Calculated properties

Calculations on Ti$_{4}$CdB$_{6}$ (P$\bar{6}$m2) with r2SCAN yield an atomic volume of 10.5 Å3/atom. Calculations on K$_{4}$BN$_{2}$Cl (C2/m) with r2SCAN yield an enthalpy of formation of -0.88 eV atom⁻¹. With r2SCAN+rVV10, we obtain for Ti$_{3}$NbP$_{5}$ (P2$_{1}$/m) an atomic volume of 15.3 Å3/atom. Calculations on PbBeF$_{6}$ (P$\bar{1}$) with r2SCAN yield a first-step weight loss due to F$_{2}$ release of 5.8 %. Calculations on MgNi$_{3}$P$_{2}$ (Amm2) with the RPA on formation and cohesion (on r2SCAN's orbitals) yield a RPA atomization energy per atom of 3.94 eV atom⁻¹ and an ACFDT-RPA formation energy of -0.47 eV atom⁻¹. Calculations on Mg$_{7}$MnV$_{6}$O$_{14}$ (R$\bar{3}$) with r2SCAN+U yield an enthalpy of formation of -2.58 eV atom⁻¹. Calculations on CoVN$_{2}$ (Pna2$_{1}$) with r2SCAN yield a magnetic moment per atom of 0.50 μ_B/atom. Calculations on ZnFeIn$_{2}$Ga$_{2}$O$_{7}$N (P3m1) with r2SCAN+U yield a D$_{calc}$ of 6.25 g/cm³ and a decomposition energy ΔE$_{d}$ (compound minus competing phases) of 35 meV per atom. Calculations on Nb2Te (P4/nmm) with PBEsol+DMFT at 600 K with a fixed double counting yield a magnetic-ion character at the poorer band edge in DMFT, set to 0 if gapless or if a wide band determines the gap of 0.00 %. Calculations on TcOsSb4 (P2/m) (double counting: fixed, kelvin: 300) with PBEsol+DMFT at 300 K with a fixed double counting, paramagnetic yield a DMFT-calculated electronic gap of the paramagnet of 0.0 eV, a mass enhancement m*/m from DFT+DMFT of 1.70, a Sommerfeld constant per formula unit calculated within DMFT of 26.6 mJ/(mol K²), a largest long-lived local moment along one axis in paramagnetic DMFT of 0.50 μB and a largest instantaneous local magnetic moment along one axis from DMFT of 1.77 μB. Calculations on Cs4Pb2CoMnF12 (C2) with r2SCAN yield a largest atomic magnetic moment of 4.18 μB, a net magnetization of 0.00 T and a min(E$_{non}$-FM) − E$_{FM}$ of -18 meV per magnetic atom. Calculations on BaNdAgTe$_{3}$ (Cmcm) with r2SCAN+rVV10 yield a bulk modulus B$_{0}$ of 39 GPa.